| formula | space group | system | functional | remark | result |
|---|---|---|---|---|---|
| diamond cubic Si | Fd-3m | S on a lattice site paired with S on a lattice site, net spin 0 μB at charge +2 and 1 μB at charge +1 | DFT-r2SCAN | depends on the cell's size; such values missed their lab check | emission width at 0 K (electron capture at charge +2) 0.05 eV; emission width at 0 K (hole capture at charge +1) 0.05 eV |
| gaseous TaCl4(acac) | - | name: (acetylacetonato)tetrachlorotantalum | G0W0@ωB97X-D3(BJ)//ωB97X-D3(BJ) | not checked against measurements | binding energy of occupied level 19 (counted from the highest, with levels of like energy grouped) 15.8 eV; binding energy of occupied level 20 (counted from the highest, with levels of like energy grouped) 16.3 eV; binding energy of occupied level 21 (counted from the highest, with levels of like energy grouped) 17.4 eV; binding energy of occupied level 22 (counted from the highest, with levels of like energy grouped) 18.0 eV; binding energy of occupied level 23 (counted from the highest, with levels of like energy grouped) 19.2 eV; binding energy of occupied level 24 (counted from the highest, with levels of like energy grouped) 20.5 eV |
| SiO2 (amorphous, Si:OH = 6:1, model formula Si36O75H6) | - | reaction Si-OH + CH3OH → Si-OCH3 + H2O of one molecule with one Si-OH bond, at one 1.61 Å bond picked as typical, with the attacked Si bonded to 4 O, and the leaving O to 1 H and 1 Si at an angle of 123° to the bond | r²SCAN+rVV10 | the glass is a bond-switching model; other bonds change too | zero-point correction to the energy of the molecule beside the bond before it reacts (relative to the free gas and the empty glass) 0.11 eV |
| gas-phase reaction CH3CH2NH2 → C2H4 + NH3 | - | - | r²SCAN-D4//PBE0-D3(BJ) | - | reaction enthalpy at 298 K 65.9 kJ/mol |
| O vacancy near the interface of amorphous HfO2 on monolayer WS2 | - | 6.1 Å into the amorphous HfO2 from interface 1, total charge 0, reaction: the O vacancy + H2 → 2 H on its cations | r²SCAN+rVV10 | one path at one site in one model; the H2 is bound to the site; only H's modes are counted; not checked against measurements | zero-point correction to the forward barrier (with hydrogen) -0.080 eV; zero-point correction to the forward barrier (with deuterium) -0.056 eV; zero-point correction to the reverse barrier (with hydrogen) -0.054 eV; zero-point correction to the reverse barrier (with deuterium) -0.038 eV; zero-point correction to the reaction energy (with hydrogen) -0.025 eV; zero-point correction to the reaction energy (with deuterium) -0.018 eV |
| near-interface N dangling bond back-bonded to three Ga atoms in HfO2/GaN(0001) | - | 1.2 Å into the GaN from interface 2, the N face, (000-1), of GaN against HfO2, total charge +1, reaction: among the atoms of N-H + H on an anion, a step that breaks N-H and O-H and forms N-H and O-H | r²SCAN + transition-state theory with a kT/h prefactor | one path at one site in one model; a more direct path may be much lower; not checked against measurements | log10 of the zero-point-corrected forward rate per second (at 125 °C) -2.5; log10 of the zero-point-corrected forward rate per second (at 400 °C) 4.0; log10 of the zero-point-corrected reverse rate per second (at 125 °C) -2.5; log10 of the zero-point-corrected reverse rate per second (at 400 °C) 4.0 |
| rutile (TiO2) | - | Hg at the Ti position, net spin 0 μB at charge +2 and 1 μB at charge +1 | DFT-HSE06 | one charge is never the lowest (negative U); depends on the cell's size; the host also self-traps holes; such energies were too low in their lab check | vertical photoionization energy (hole release from charge +2) 1.98 eV |
| amorphous SiO2 on amorphous InGaZnO4 (model 2) | - | In atom (bonded to 6 O at 2.01 to 2.48 Å; 1.6 Å from the defect's centre; 2.5 Å into the amorphous InGaZnO4 from the interface) at a Ga vacancy with added H (charge 0; 1.3 Å into the amorphous InGaZnO4 from the interface) in a stack | HSE06 ΔSCF | atoms' shifts narrowly missed their lab check; one small model of the interface; includes a wider rearrangement of the stack; atoms move off their sites | core-level In 3d binding-energy shift (relative to the same atom without the defect) -0.77 eV |
| *SiF2I2 → *SiFI2 + *F on Mo5Si3(110) (Si-terminated) | - | - | RPBE//rev-vdW-DF2 | the path may rise further; only an estimate, as no saddle converged; the top lies below the separated reactants or products | energy of the transition state relative to the gas-phase reactant 0.47 eV |
| MoCl5 adsorbed on bare GaAs(110) | - | coverage 0.74 per nm², intact | r²SCAN+rVV10 | partly dissociated, with a bond stretched by over 18% | deformation energy of the surface 2.09 eV; deformation energy of the adsorbate 2.48 eV; interaction energy of the deformed adsorbate and surface -6.71 eV; nonlocal dispersion term of the adsorption energy -0.58 eV; zero-point energy change on adsorption 0.01 eV; highest harmonic wavenumber of the adsorbate 391 cm-1 |
| interfacial B in the Ir(111)/N-TaN(0001) coincidence interface (N-terminated TaN, WC structure type) | - | substituting on the most open Ir site, one solute atom per 1.02 nm², matched at 16:13 surface cells, rotated by 13.9°, TaN strained by 2.7% and 2.7% | DFT-r2SCAN | not checked against measurements; an idealized interface, with no sites tried inside the TaN; the solute relaxes over 1 Å off that site | segregation energy from an interstitial site in bulk Ir (negative if bound) -1.89 eV |
| pristine MgO(100) | - | F atom (in C4F5; bonded to C, and to Mg of the surface; one of 2 alike) of reacted hexafluorobutadiene (split into C4F5 (on Mg and O) and F (on Mg)), coverage 0.71 per nm² | r²SCAN on r²SCAN+rVV10 geometries | other products may be lower | Bader charge of F (ground state) -0.70 e; Bader charge of F (with the core hole, counting its charge) 0.01 e; adsorbate's gain of Bader electrons with the core hole (which overstates the charge transfer) 0.13; range of the initial-state F 1s shifts over the like atoms (highest less lowest) 0.11 eV |
| uncovered Ir(111) surface | - | reaction MoCl5 → MoCl4* + Cl* (dissociative adsorption), 1.02 nm² cell | rev-vdW-DF2//r²SCAN+rVV10 | not checked against measurements | adsorption energy before reaction (negative if bound) -3.47 eV; reaction energy (from the separated reactants to the product) -3.60 eV; reaction energy (from the separated reactants to the product, at the best site found) -3.65 eV |
| near-interfacial As vacancy in the Al2O3/GaAs(001) heterostructure (Ga-terminated substrate) | - | 4.7 Å into the GaAs from interface 1, the upper cation-terminated (001) face of GaAs against Al2O3, at a site bonded to 4 Ga | DFT-HSE06 | one site in one model; a metastable level; this method missed its lab check; includes rebonding | vertical level above valence band of GaAs (charge 0 to -1) 1.18 eV; relaxation energy after the vertical transition (charge 0 to -1) 0.52 eV; vertical level above valence band of GaAs (charge -1 to 0) 0.29 eV; relaxation energy after the vertical transition (charge -1 to 0) 0.38 eV; mass-weighted displacement ΔQ between the charge states (0/-1) 15.3 amu^½ Å |
| aqueous Si–N bond cleavage in SiF3-NHSi(OH)3 (Si3N4 cluster model) by H2O with the assistance of H3PO4 | - | 3 further explicit waters, etchant at 1 mol/L, associative path | ωB97M-V/SMD//B3LYP-D4 | this method missed its lab check | electronic energy of the reactant complex relative to the separated reactants -49.9 kJ/mol; electronic energy of the first transition state relative to the separated reactants (Si-O forms) -44.1 kJ/mol; electronic energy of the first intermediate relative to the separated reactants (adduct) -60.1 kJ/mol; electronic energy of the second transition state relative to the separated reactants (H transfer) -46.3 kJ/mol; electronic energy of the second intermediate relative to the separated reactants (adduct) -91.2 kJ/mol; electronic energy of the third transition state relative to the separated reactants (Si-O forms) -76.5 kJ/mol |
| RuAl | Pm-3m | interstitial H, CsCl type structure, 108-site supercell | DFT-r2SCAN | not checked against measurements | site preference energy (by which it's more stable than H off-centre on a vacant Al site, in the Ru-rich limit) 2.38 eV; site preference energy (by which it's more stable than H off-centre on a vacant Ru site, in the Ru-rich limit) 1.25 eV |
| wurtzite GaN | - | Co at the Ga position, charge +2, no free-carrier scattering, 1e20 defects/cm³, 300 K, relaxation-time approximation | HSE06 (partly with r²SCAN force constants) + T-matrix and Boltzmann transport | the same calculation in r2SCAN missed its lab check on dopants that give free carriers; the defect's scattering is probably a little low; the change in the bonds probably reaches beyond the atoms calculated; from a small supercell, whose images affect the defect strongly | phonon frequency (below which 50% of the heat is carried) 2.3 THz; phonon mean free path (below which 50% of the heat is carried) 930 nm |
| rhombohedral perovskite AlLaO3 | - | vanadium at the Al position | DFT-r2SCAN | - | local moment on the V atom (charge -1, in its PAW sphere) 2.40 μB |
| near-interfacial H_i defect in the SiO2-on-4H-SiC(11-20) structure | - | 1.5 Å into the 4H-SiC from interface 1, bonded to 1 C + 1 Si at charge +1, bonded to 2 Si at charge -1 | TASK | one site in one model; the same calculation in HSE06 missed its lab check | effective correlation energy U (charge 0) -0.70 eV |
| cubic rocksalt (B1) ZnO with lithium and aluminum substituting 4.17% and 4.17% of the cations, respectively | - | stress-free, one quasi-random Zn44Li2Al2O48 cell | r²SCAN+rVV10 | - | effective coordination number of Zn 5.9; mean bond length of Zn 2.120 Å; effective coordination number of Al 6.0; mean bond length of Al 1.947 Å; effective coordination number of Li 6.0; mean bond length of Li 2.165 Å |
| gaseous YI2(OH) | - | name: hydroxodiiodoyttrium | binary-encounter-Bethe (BEB) theory on G0W0 levels//ωB97X-D3(BJ) | not checked against measurements | total electron-impact ionization cross section at 70 eV 17.7 Å²; total electron-impact ionization cross section at 100 eV 16.4 Å²; total electron-impact ionization cross section at 200 eV 12.2 Å²; total electron-impact ionization cross section at 500 eV 6.85 Å²; total electron-impact ionization cross section at 1000 eV 4.09 Å² |
| amorphous SiO2 surface bearing 4.1 OH per square nanometer | - | etch step (*O)SiF3 + Cl2(g) → *OCl + SiClF3(g) (Cl2 breaking the last Si-O back bond; once the site has reacted with 1 HF), at the Si that starts bonded to F at 1.56, F at 1.57, F at 1.58 and O at 1.59 Å, whose 1.59 Å bond breaks, 1.45 nm² cell | rev-vdW-DF2//r²SCAN+rVV10 | r2SCAN+rVV10 missed its lab check on barriers; a lower path may exist; one patch of a glass that a learned potential made; one site of one small amorphous model; the surface is metastable, as it has a lower form | activation barrier (from the adsorbed state) 3.16 eV; transition-state energy (relative to the separated reactants) 2.77 eV; reverse barrier (from the adsorbed products) 1.74 eV; overall barrier (largest rise from any state to a later one, desorption included) 3.16 eV |
| non-crystalline In-Ga oxide of metal composition In:Ga = 2:1 | - | O atom (bonded to 4 In; 2.32 Å from the defect) at an O vacancy (charge +2; the missing O was bonded to 4 In; nearest metals In at 2.2 Å, In at 2.4 Å, In at 2.6 Å, In at 2.7 Å and In at 3.5 Å) | LAK on r²SCAN geometries | such values missed their lab check; a learned potential made the glass | quadrupole coupling C_Q of ¹⁷O -3.37 MHz |
| reaction O2* → 2 O* on Ru(10-15) precovered with 0.6 cymene per nm² | - | 1.69 nm² cell, cymene: p-cymene | harmonic transition-state theory on r²SCAN+rVV10//rev-vdW-DF2 | the same calculation in rev-vdW-DF2 missed its lab check on clean surfaces' barriers; the search may have missed a lower arrangement of the layer | log10 of the backward rate constant in s⁻¹ (300 °C, per site at unit coverages) -20.5 |
| free sheet of graphene | - | one impact of a neutral 15 eV Ar atom, incident along the normal, aimed at a point 0.1 Å from the middle of the widest gap between the top atoms, on a line that passes 1.32 Å from C at the top and 1.36 Å from C at the top, slab at 0 K, depths below the host's highest atom, negative above it | r²SCAN molecular dynamics | one trajectory, not a mean | kinetic energy of the slab (at 1.3 fs) 0.00 eV; kinetic energy of the slab (at 9 fs) 0.00 eV; kinetic energy of the slab (at 16.9 fs) 0.15 eV; kinetic energy of the slab (at 27.4 fs) 3.15 eV; kinetic energy of the slab (at 32.5 fs) 5.85 eV; kinetic energy of the slab (at 63.7 fs) 6.68 eV |
| gaseous Al(OH)(Me-amd)2 | - | name: bis(N,N'-dimethylacetamidinato)(hydroxo)aluminium | PBE0-D3(BJ)//ωB97X-D3(BJ) | not checked against measurements | vertical ionization energy 7.15 eV; adiabatic ionization energy 6.91 eV |
| coherent, periodic (001) multilayer of perovskite-phase CaTiO3 and CaZrO3 | - | 1 and 1 cation planes in turn, stress-free, space group P21, pseudocubic axes a ≤ b | DFT-PBEsol | not checked against measurements | mean polar displacement of Ti along a 0.101 Å; mean polar displacement of Ti along b 0.000 Å; mean polar displacement of Ti along c 0.000 Å |
| 4H-SiC(11-20):H surface | - | neutral O atom on C's site, 1.07 nm² cell | HSE06-D3(BJ)//r²SCAN+rVV10 | its k-points omit Γ, so the gap may be too wide; the dopant has lost some of that site's bonds | calculated gap of the thin slab with its surface states (with O in the third atomic layer) 2.97 eV; highest occupied level of the slab (with O in the third atomic layer, relative to vacuum) -4.68 eV; lowest unoccupied level of the slab (with O in the third atomic layer, relative to vacuum) -1.71 eV |
| the aqueous cleavage of the Si-O bond of Si(OSiH3)(OH)2-OSiH3 (a cluster model of SiO2) by water | - | 2 further explicit waters, in pure water, associative path | LC-ωPBE-D3(BJ)/SMD//B3LYP-D4 | this method missed its lab check | Gibbs energy of the reactant complex relative to the separated reactants (25 °C) 18.3 kJ/mol; Gibbs energy of the first transition state relative to the separated reactants (Si-O forms, 25 °C) 63.6 kJ/mol; Gibbs energy of the first intermediate relative to the separated reactants (adduct, 25 °C) 60.1 kJ/mol; Gibbs energy of the second intermediate relative to the separated reactants (adduct, 25 °C) 91.1 kJ/mol; Gibbs energy of the product complex relative to the separated reactants (25 °C) 34.3 kJ/mol |
| reaction NiCp2* → Ni(Cp)* + (Cp)* on Ni/Si-terminated NiSi(111) precovered with 3.9 I per nm² | - | 1.54 nm² cell | r²SCAN+rVV10//rev-vdW-DF2 | the same calculation in rev-vdW-DF2 missed its lab check on clean surfaces' barriers; the layer rearranges into a higher form than its reference, and a lower one may exist; DFT didn't follow the whole path | activation barrier from the adsorbed reactant 1.27 eV |
| gaseous Mo(NtBu)Cl | - | name: (tert-butylimido)chloromolybdenum | binary-encounter-Bethe (BEB) theory on G0W0 levels//ωB97X-D3(BJ) | not checked against measurements | total electron-impact ionization cross section at 70 eV 22.9 Å²; total electron-impact ionization cross section at 100 eV 22.1 Å²; total electron-impact ionization cross section at 200 eV 17.4 Å²; total electron-impact ionization cross section at 500 eV 10.1 Å²; total electron-impact ionization cross section at 1000 eV 6.11 Å² |
| peroxyacetic acid oxidation of the Si-Si bond in SiF3-Si(GeH3)3, a cluster model of SiGe, in water | - | 3 further explicit waters, etchant at 1 mol/L, an alternative to the lowest path found, multistep oxidation | LC-ωPBE-D3(BJ)/SMD//B3LYP-D4 | this method missed its lab check | Gibbs energy barrier at 25 °C (largest rise from the reactants or any minimum reached first) 61.8 kJ/mol |